r²SCAN gives TaIrCoAl in R3m (-2% biaxial strain in the (110) plane) a mean atomic volume of 14.0 Å³/atom.
r²SCAN gives O$_2$TeY$_2$ in I4/mmm, tetragonal (ε$_{biax}$ = -1.6% in the (110) plane) a mean atomic volume of 18.7 Å³/atom.
PBE0-1/3 predicts that CdHg$_2$S$_6$Zn$_3$ in Pmm2, orthorhombic (at the lattice parameters of CdHg$_2$Zn$_3$Se$_6$) has a computed bandgap energy of 2.70 eV.
GGA-PBEsol predicts that HfPd in P4/nmm, tetragonal (remark: doubtful) has a ⟨v$_F$⟩ of 2.741 10⁵ m/s.
r²SCAN predicts that AuZn3 in Pm-3m (on the lattice of AuNi3) has a lowest zone-center optical phonon frequency (negative if imaginary) of 132.8 cm-1.
BEEF-vdW gives Hg$_3$MgTe$_4$ in Amm2, orthorhombic (remark: without LO-TO splitting) a highest Γ-point phonon frequency of 230 cm-1.
r²SCAN gives Cd$_5$Se$_3$Te$_2$ in C2/m, monoclinic a mean atomic volume of 25.1 Å³/atom.
HLE16 gives Lu2CN2O2 in P63/mmc (on the lattice of Y2CN2O2) a direction-averaged optical dielectric constant of 3.418, a mean long-wavelength refractive index of 1.849 and a birefringence (n$_e$ − n$_o$) of 0.311.
r²SCAN0 predicts that Cd$_2$KMg$_2$P$_3$ in R$\bar{3}$m, rhombohedral has a computed bandgap energy of 2.26 eV.
PET-MAD-S 1.6 (machine-learned potential) gives AuHfIn in Cmcm, orthorhombic a modulus of rigidity (Hill average) of 16.45 GPa, a Hill Young's modulus E$_H$ of 46.52 GPa, an energy relative to the F$\bar{4}$3m phase of 86.37 meV atom⁻¹, a VRH Poisson's ratio of 0.414, a longitudinal wave velocity of the polycrystalline aggregate of 2.976 km s⁻¹ and a polycrystalline shear wave velocity of 1.141 km s⁻¹.
In the lab, CuBr (F-43m) shows a = 5.69 Å (γ, cubic) and a density of 5.05 g/cm³. HSE06 predicts that gamma-CuBr in F-43m has a cell parameter a of 5.743 Å, a calculated density of 5.031 g cm⁻³, a mean nearest-neighbour distance of 2.487 Å, a shortest Br nearest-neighbour distance of 2.487 Å and a distance from Br to its farthest first-shell neighbor of 2.487 Å.
PET-MAD-S 1.6 (machine-learned potential) predicts that Hg2MgSTe2 in Cm (remark: without LO-TO splitting) has a highest Γ-point phonon frequency of 326 cm-1.